Simulation summary

When the surface step SiH₃OC(CH₃)(CHC(CH₃)(O))* → SiH₂OC(CH₃)(CHC(CH₃)(O))* + H* on the Rh(211) surface is calculated with RPBE//rev-vdW-DF2 (remark: it probably has a faster way to split; the saddle is mainly another motion than the bond's breaking), the transition-state energy referenced to the vapour-phase reactant is -0.48 eV.
We ran optB88-vdW//rev-vdW-DF2 on the reaction Ru(cymene)(chd)* → Ru(cyclo[C(C(CH3)2)CHCHC(CH3)CHCH])(chd)* + H* on Ru(0001) precovered with 3.8 NH per nm² (1.59 nm² cell, chd: 1,3-cyclohexadiene, cymene: p-cymene) (remark: the same calculation in rev-vdW-DF2 missed its lab check on clean surfaces' barriers; the barrier may be too high, as the path starts above the reactants' lowest state; any barrier to entering the layer is left out) and found that its transition-state energy referenced to the vapour-phase reactant is -0.44 eV.
We ran r2SCAN+rVV10//rev-vdW-DF2 on CH₃CHCH₂* → CH₂CHCH₂* + H* on Ir(211) precovered with 3.7 O/nm² (surface cell area 1.09 nm²) (remark: the same calculation in rev-vdW-DF2 missed its lab check on clean surfaces' barriers; the barrier may be too high, as the path starts above the reactants' lowest state; any barrier to entering the layer is left out) and found that its transition-state energy referenced to the vapour-phase reactant is -1.08 eV.
When the reaction Mo(PhEt)2* → Mo(cyclo[C(CHCH3)CHCHCHCHCH])(PhEt)* + H* on Mo(110) precovered with 4.6 CN per nm² (1.75 nm² cell, PhEt: ethylbenzene) is calculated with rev-vdW-DF2 (remark: this method missed its lab check on clean surfaces' barriers; any barrier to entering the layer is left out), the transition-state energy referenced to the vapour-phase reactant is -1.27 eV.
When the reaction Ti(N(CH3)2)4* → Ti(N(CH3)2)3* + N(CH3)2* on Si-terminated C54-TiSi2(111) precovered with 8.8 Cl per nm² (surface cell area 1.82 nm²) is calculated with optB88-vdW//rev-vdW-DF2 (remark: the same calculation in rev-vdW-DF2 missed its lab check on clean surfaces' barriers; the surface itself rearranges; the layer rearranges into a higher form than its reference, and a lower one may exist; may include a further rebuilding of the surface; any barrier to entering the layer is left out; only an estimate, as no saddle converged), the transition-state energy referenced to the vapour-phase reactant is -0.43 eV.